Calculations on the LaPS (001) surface (Pnma) with r²SCAN+rVV10 yield a surface energy γ of 0.7 J/m^2.
Calculations on Ba2InO3Br (P4/nmm) with DFT (r2SCAN) yield a bulk elastic modulus of 56 GPa.
With hybrid DFT (HSE06), we obtain for Cu₂CdGeTeS₃ (Cm) a calculated band gap of 1.2 eV.
Calculations on La₂Ni₂Ag (Cmmm) with r²SCAN+rVV10 yield a crystal density of 7.76 g/cm3, an energy relative to competing phases of -7 meV/atom, an atomisation energy per atom of 4.57 eV/atom and a DOS(E_F) of 0.78 per eV per atom.
Calculations on the BaCaSb₃ (110) surface (Pnna) with r²SCAN+rVV10 yield a surface energy γ of 0.6 J/m^2.
With DFT (r2SCAN), we obtain for the (110) surface of ScHfRh2 (Fm-3m) an electron work function of 4.1 eV.
With r²SCAN+rVV10, we obtain for the β-MoB (150) surface an electron work function of 4.7 eV.
Calculations on Y₃ScO₆ (R3̄) with hybrid DFT (HSE06) yield a calculated band gap of 6.2 eV.
Calculations on the PrSbO₄ (100) surface (P2₁/c) with band alignment in G0W0 (on r²SCAN's bands) (remark: about 1.2 eV less on a face of like energy; 4f levels left out) yield a G0W0 electron injection barrier from rutile TiO₂ at the most stable face of 1.99 eV.
With DFT (r2SCAN), we obtain for copper dissolved at low concentration in Ti₂TaC₂ (C2/c) an E_sol(Cu) of 2.62 eV, an enthalpy of solution of Cu at saturation of 2.74 eV, a relaxation volume of the Cu solute of 8.0 Å^3 and a ΔH_sol(saturation) − ΔH_sol(elemental reference) of 0.11 eV.
Calculations on the CdIn₂GeN₄ (001) surface (I4̄2m) with r²SCAN+rVV10 (remark: may be polar) yield a surface energy γ of 1.7 J/m^2.
With r²SCAN+rVV10, we obtain for the AlZr₃N₂ (101̄2) surface (P6₃/mmc) an electron work function of 3.3 eV.